Computed values

GeTi2VO8 (space group Cmm2, no. 35) / GGA-PBE / computed widest DOS gap near the Fermi level E_F: 0.735 eV / computed gap between the highest occupied and lowest unoccupied levels: 0.049 eV
Al4P3As (space group Cm, no. 8) / r²SCAN / highest Γ-point phonon frequency of the simulation cell: 435.3 cm-1
Ge2ScGaTe5 (space group P3m1) / r²SCAN / electronic density of states near the Fermi level (within about 0.4 eV): 0.352 states/eV per atom
GeSiO4 (space group C2, no. 5), N_{O} (site 2 of 5), substitution level 1/24 / GGA-PBEsol / cell spin magnetic moment: 1 Bohr magnetons / maximum atom-resolved spin moment: 0.320 Bohr magnetons
TaSi2C3 (space group P3m1, no. 156), Al_{Ta}, substitution level 1/4 / revTPSS (remark: doubtful: the average over energy may be far from the value at the Fermi level itself, and can even change the other way) / electronic density of states near the Fermi level (within about 0.4 eV): 0.186 states/eV per atom
La3Si2 (space group P4/mbm, no. 127), Bi_{Si}, substitution level 1/12 / GGA-PBEsol / substitution energy: -0.22 eV
Hf (space group Cmcm, no. 63) / GGA-PBE / electronic density of states near the Fermi level (within about 0.4 eV): 0.906 states/eV per atom / Drude ħω_p (rms average over x, y and z): 4.156 eV / product of resistivity and electron mean free path, averaged over directions: 13.81 10⁻¹⁶ Ω m²
YInAl4N6 (space group Cm) / GGA-PBE / volume per atom: 12.4 Å3/atom
WMoS2Te2 (space group Cm, no. 8), freestanding sheet, 2L / PBE+D3(BJ) (remark: doubtful) / E_vac − E_F: 5.75 eV
HfTaTi2O8 (space group Cmm2, no. 35) / GGA-PBEsol (remark: doubtful) / electronic density of states near the Fermi level (within about 0.4 eV): 0.339 states/eV per atom / spin polarization near E_F: 59.16 %
polar orthorhombic HfO2(100) surface (space group Pca2_1, no. 29), film 5.2 angstroms in thickness / GGA-PBEsol / IP: 7.42 eV
SiGe7 (space group Amm2, no. 38), neutral Si_{Ge} (site 2 of 5), 32-atom cell, Si-rich growth conditions / GGA-PBE / energy of formation: 0.09 eV
Ti2CO2 (space group I-4m2, no. 119) / PBE+D3(BJ) / hole effective mass (harmonic mean over directions): 2.808 m0
Ba3Al2Si2(010) surface (space group Immm, no. 71), film 12.5 angstroms in thickness / GGA-PBEsol / E_vac − E_F: 3.08 eV
alpha-Ga2O3 (space group R-3c), (0001) surface, 13.4 Å film / GGA-PBE / electron affinity (EA): 4.19 eV [lab value: Ga2O3 (C2/m): electron affinity 4 eV]
Ru3Ga(100) surface (space group I4/mmm, no. 139), film 7.4 angstroms in thickness / r2SCAN+rVV10 / electronic density of states near the Fermi level (within about 0.2 eV): 1.359 states/eV per atom